Simulation summary

Crystal, Symmetry, Theory, Remark, Bulk modulus [GPa]
K4Na2PSb, "P-6m2, #187", GGA-PBEsol, -, 17
H2InBr5, "P1, #1", rVV10, -, 10
Cs3Na3As2, "R-3m, #166", GGA-PBEsol, -, 12
NbTaAl, "Imma, #74", GGA-PBEsol, -, 171
LiSrP, Cmcm, PET-OMAD-S (machine-learned potential), -, 45
SrMg2In, "F-43m, #216", HSE, -, 32
Mg2Cu2SnSb, "P-4m2, #115", GGA-PBEsol, -, 74
Hf2TiSe6, R-3, HSE06+D3(BJ), -, 45
Co4SbAs3S4, "P1, #1", PET-OMat-S+D3(BJ) (machine-learned potential), -, 143
Na2GeBr2Cl2, Cmmm, HISS, -, 17
MgCuPdZn, "F-43m, #216", GGA-PBEsol, -, 117
BaSrCu2Ga2, "P-3m1, #164", GGA-PBEsol, -, 43
NbInGa, "Cmcm, #63", PET-OMAD-S (machine-learned potential), -, 120
Y4RuNi3, P4/mmm, GGA-PBEsol, -, 100
Ag2CdSiS2Se2, "Fmm2, #42", GGA-PBEsol, -, 63
HfTaIr2, "Pm, #6", GGA-PBEsol, doubtful: two programs disagree under PBEsol, 224
Fr4ClBr3, "Pm-3m, #221", vdW-DF2, -, 13
La2NiSb, "Amm2, #38", HSE, -, 59
NbWSiC3, P3m1, GGA-PBEsol, -, 226
Ga2GeTe, "I-42d, #122", GGA-PBEsol, -, 52
MgPb2I6, "C2/m, #12", rVV10, -, 17
InAl5N4Sb2, "R3, #146", PET-OMat-S (machine-learned potential), -, 79
LuGaO3, "R32, #155", GGA-PBEsol, -, 183
MgZrFe4, "F-43m, #216", PET-OMat-S (machine-learned potential), -, 102
CsKTiF6, "P312, #149", GGA-PBEsol, -, 17
Sn4SSeTe2, "R-3m, #166", PET-MAD-S 1.6 (machine-learned potential), -, 44
B2ClBr5, "Pm, #6", rVV10, -, 10
LaCu3B, Pm-3m, PET-OMAD-S (machine-learned potential), -, 107
MgPd3Cu2, "P-3m1, #164", GGA-PBEsol, -, 155
HgZn4Te5, "I-4, #82", Stillinger-Weber (force field), -, 51
BaCaGeBi, "Pmmm, #47", PET-OMAD-S (machine-learned potential), -, 36
Cd3Zn4Te7, "R3m, #160", GGA-PBEsol, -, 45